Simulation summary

| crystal | case | method | remark | thermochemical threshold at 0 K [eV] |
|---|---|---|---|---|
| gas-phase dissociative ionization e⁻ + As(OMe)3 → As(OMe)2⁺ + OCH3 + 2 e⁻ | - | CCSD(T)//ωB97X-D3(BJ) | not checked against measurements | 10.33 |
| the gas-phase ion-pair formation e⁻ + TiI → Ti⁺ + I⁻ + e⁻ | - | PBE0-D3(BJ)//ωB97X-D3(BJ) | not checked against measurements | 6.79 |
| gas-phase dissociative electron attachment e⁻ + Si(NMe2)3(OH) → Si(NMe2)2(OH)⁻ + NMe2 | - | PBE0-D3(BJ)//ωB97X-D3(BJ) | not checked against measurements | 3.08 |
| gas-phase dissociative ionization e⁻ + HfBr(NMe2)2 → Hf(NMe2)2⁺ + Br + 2 e⁻ | - | PBE0-D3(BJ)//ωB97X-D3(BJ) | not checked against measurements | 10.27 |
| gas-phase dissociative ionization e⁻ + AlH(iBu) → AlH + iBu⁺ (rearranged) + 2 e⁻ | - | ωB97M-V//ωB97X-D3(BJ) | not checked against measurements | 8.01 |
| the gas-phase dissociative electron attachment e⁻ + FeCp(OH) → FeCp + OH⁻ | - | ωB97M-V//ωB97X-D3(BJ) | not checked against measurements; a ground state's spin is unsure | 2.92 |
| the gas-phase dissociative electron attachment e⁻ + GeBr3 → GeBr2 + Br⁻ | - | CCSD(T)//ωB97X-D3(BJ) | not checked against measurements | -1.84 |
| fragmentation of an isolated Mo(CO)2(NO) molecule into Mo(CO)(NO)⁻ and CO upon electron attachment | - | B2GP-PLYP-D3(BJ)//ωB97X-D3(BJ) | not checked against measurements; spin-contaminated | -0.05 |
| gas-phase dissociative ionization e⁻ + CaMe → Ca⁺ + CH3 + 2 e⁻ | - | CCSD(T)//ωB97X-D3(BJ) | not checked against measurements | 7.51 |
| the gas-phase dissociative ionization e⁻ + SiMe3(dmp) → SiMe2(dmp)⁺ + CH3 + 2 e⁻ | dmp: 3-dimethylaminopropyl | r2SCAN-D4//ωB97X-D3(BJ) | not checked against measurements | 7.35 |
| dissociative ionization of gaseous Sn(OH)3 to Sn(OH)2⁺ + OH + 2e⁻ by electron impact | - | r2SCAN-D4//ωB97X-D3(BJ) | not checked against measurements | 11.14 |
| the gas-phase dissociative ionization e⁻ + SnMe(vinyl) → SnMe⁺ + C2H3 + 2 e⁻ | - | PBE0-D3(BJ)//ωB97X-D3(BJ) | not checked against measurements | 9.49 |
| gas-phase dissociative electron attachment e⁻ + CH2SiMe3 → CH3Si(CH2)CH3 + CH3⁻ | parent molecule: trimethylsilylmethyl radical | B2GP-PLYP-D3(BJ)//ωB97X-D3(BJ) | not checked against measurements | 2.30 |
| gas-phase dissociative electron attachment e⁻ + LaCl2(SMe) → LaCl(SMe) + Cl⁻ | - | ωB97M-V//ωB97X-D3(BJ) | not checked against measurements | 1.88 |
| gas-phase dissociative electron attachment e⁻ + CH3C≡CH → C2H + CH3⁻ | parent molecule: propyne | PBE0-D3(BJ)//ωB97X-D3(BJ) | not checked against measurements | 5.56 |
| dissociative attachment process e + RuHF3 → F⁻ + RuHF2 in the gas phase | - | ωB97M-V//ωB97X-D3(BJ) | not checked against measurements; a ground state's spin is unsure | -0.14 |
| gas-phase ion-pair formation e⁻ + EtOH → CH2CH2OH⁺ (rearranged) + H⁻ + e⁻ | parent molecule: ethanol | B2GP-PLYP-D3(BJ)//ωB97X-D3(BJ) | not checked against measurements | 10.09 |
| gas-phase dissociative electron attachment e⁻ + Si2H5(NiPr2) → SiH3SiH2N(CH(CH3)2)CHCH3 + CH3⁻ | parent molecule: (diisopropylamino)disilane | ωB97M-V//ωB97X-D3(BJ) | not checked against measurements | 3.34 |
| electron-induced dipolar dissociation of gaseous PtOCl2 into Cl⁻ and PtOCl⁺ | - | CCSD(T)//ωB97X-D3(BJ) | not checked against measurements; a ground state's spin is unsure | 9.04 |
| gas-phase ion-pair formation e⁻ + GeCl(OEt) → GeCl⁻ + OEt⁺ (rearranged) + e⁻ | - | CCSD(T)//ωB97X-D3(BJ) | not checked against measurements | 9.03 |
| the gas-phase dissociative ionization e⁻ + WSF3 → WSF2 + F⁺ + 2 e⁻ | - | ωB97M-V//ωB97X-D3(BJ) | not checked against measurements | 22.26 |
| appearance of Ir⁺ from gas-phase IrO under electron impact (co-products: O + 2 e⁻) | - | ωB97M-V//ωB97X-D3(BJ) | not checked against measurements; a ground state's spin is unsure | 13.40 |
| gas-phase ion-pair formation e⁻ + BMe2(iPr) → BMe2⁺ + iPr⁻ + e⁻ | - | CCSD(T)//ωB97X-D3(BJ) | not checked against measurements | 10.41 |
| gas-phase dissociative electron attachment e⁻ + AlF3(py) → AlF2(py)⁻ + F | py: pyridine | PBE0-D3(BJ)//ωB97X-D3(BJ) | not checked against measurements; a ground state's spin is unsure | 5.78 |